Computed values

gas-phase dissociative ionization e⁻ + PtMe2(PMe3) → PtMe(PMe3)⁺ + CH3 + 2 e⁻ by r2SCAN-D4//ωB97X-D3(BJ) (remark: not checked against measurements) => thermochemical threshold at 0 K 8.21 eV
gas-phase dissociative electron attachment e⁻ + As(NEt2)2(OH) → As(NEt2)(OH)⁻ + NEt2 by ωB97M-V//ωB97X-D3(BJ) (remark: not checked against measurements) => thermochemical threshold at 0 K 1.62 eV
the gas-phase dissociative ionization e⁻ + HfI(NMe2)2 → HfI(NMe2) + NMe2⁺ (rearranged) + 2 e⁻ by r2SCAN-D4//ωB97X-D3(BJ) (remark: not checked against measurements) => thermochemical threshold at 0 K 10.01 eV
gas-phase dissociative electron attachment e⁻ + Co(EtCp)H → CoH + EtCp⁻ by CCSD(T)//ωB97X-D3(BJ) (remark: not checked against measurements; spin-contaminated) => thermochemical threshold at 0 K 1.92 eV
electron-impact appearance of THF⁺ from gaseous LaCl3(thf), with neutral LaCl3 and 2 e⁻ as co-products, thf: tetrahydrofuran by ωB97M-V//ωB97X-D3(BJ) (remark: not checked against measurements) => thermochemical threshold at 0 K 10.60 eV
the gas-phase dissociative ionization e⁻ + GeCl4(NH3) → GeCl3(NH3)⁺ + Cl + 2 e⁻ by CCSD(T)//ωB97X-D3(BJ) (remark: not checked against measurements) => thermochemical threshold at 0 K 9.80 eV
gas-phase dissociative ionization e⁻ + P(NEt2)2(OH) → P(NEt2)2⁺ + OH + 2 e⁻ by r2SCAN-D4//ωB97X-D3(BJ) (remark: not checked against measurements) => thermochemical threshold at 0 K 9.23 eV
gas-phase dissociative ionization e⁻ + SbH2(OtBu) → SbH(OtBu)⁺ + H + 2 e⁻ by r2SCAN-D4//ωB97X-D3(BJ) (remark: not checked against measurements) => thermochemical threshold at 0 K 10.06 eV